DFT results

Ni31Si12 (No. 150) by r²SCAN0 → m_spin(Ni) 1.35 μ_B